Computed values

Compound  Space group  Functional  Result
orthorhombic RuPtP  Pnma  DFT (r2SCAN)  mean Bader charge (Ru) 0.17 e; mean Bader charge (Pt) -0.30 e; mean Bader charge (P) 0.13 e
CaNiCuAl  R3m  DFT (r2SCAN)  mean Bader charge (Ca) 1.39 e; mean Bader charge (Ni) -1.58 e; mean Bader charge (Cu) -1.19 e; mean Bader charge (Al) 1.39 e